PtTaHfS₆ (Cm, no. 8)
functional: BEEF-vdW
calculated band gap: 0.00 eV

Ni₂PdPtSi₂Ge₂ (Pm, no. 6)
functional: LAK
calculated band gap: 0.00 eV

CaScB4 (P6/mmm), (11-20) surface, 4.8 Å film
functional: r2SCAN
calculated band gap: 0.00 eV

(100)-oriented ZnHg₂S₃ surface (Cmc2₁, no. 36), film thickness 12.1 Å
functional: PBEsol
calculated band gap: 1.04 eV

(100)-oriented actinium oxybromide surface (P4/nmm, no. 129), film thickness 10.7 Å
functional: HSE12
calculated band gap: 5.08 eV

InRbPo (Cmcm, no. 63)
functional: HSE06
calculated band gap: 0.00 eV

B-tantala
functional: PBEsol
calculated band gap: 3.09 eV
measured: Ta2O5 (phase not stated): band gap 4.0 eV (approximate)

(110)-oriented FeMoTi₂ surface (P4/mmm, no. 123), film thickness 6.4 Å
functional: PBEsol
calculated band gap: 0.00 eV

BiSbIn₂O₆ (R3, no. 146)
functional: HSE06
calculated band gap: 4.21 eV

La2SnO5 (Pbam), (100) surface, 9.8 Å film
functional: HISS
calculated band gap: 4.44 eV

MnIr2Co (I-4m2), (100) surface, 7.3 Å film
functional: PBEsol+DMFT
calculated band gap: 0.00 eV

(010)-oriented Al₈Ir₂Ge surface (C2/m, no. 12), film thickness 21.4 Å
functional: r2SCAN
calculated band gap: 0.00 eV

(0001)-oriented rhombohedral trinickel diselenide surface (R32, no. 155), film thickness 9.5 Å
functional: PBEsol
calculated band gap: 0.00 eV

(010)-oriented CdNa₆Ge₂ surface (C2/m, no. 12), film thickness 7.8 Å
functional: HSE06
calculated band gap: 0.00 eV

(001)-oriented Ag₂K₂GeS₄ surface (Fddd, no. 70), film thickness 10.4 Å
functional: r2SCAN
calculated band gap: 2.56 eV

Cs₅HBr₄ (I4/mmm, no. 139)
functional: r2SCAN
calculated band gap: 3.19 eV

(10-10)-oriented Al₃Pd₂IrY₃ surface (P-62m, no. 189), film thickness 6.0 Å
functional: HISS
calculated band gap: 0.00 eV

CoNiCu (P4/nmm), (100) surface, 4.9 Å film
functional: HSE06
calculated band gap: 0.00 eV

In₅AgSb (I4mm, no. 107)
functional: HSE12s
calculated band gap: 0.00 eV

sulvanite-type copper vanadium selenide
functional: PBEsol
calculated band gap: 0.83 eV

(001)-oriented TaZrSi surface (I4/mmm, no. 139), film thickness 14.6 Å
functional: HSE03
calculated band gap: 0.00 eV

BeCdSe2 (Pmn21), (100) surface, 5.8 Å film
functional: HSE06
calculated band gap: 3.06 eV

(110)-oriented Al₅Co₄Nb surface (P4/mmm, no. 123), film thickness 6.0 Å
functional: HSE06
calculated band gap: 0.00 eV

(010)-oriented Fe₂Tb₂CSi₂ surface (C2/m, no. 12), film thickness 5.8 Å
functional: PBEsol+DMFT
remark: 4f levels left out
calculated band gap: 0.00 eV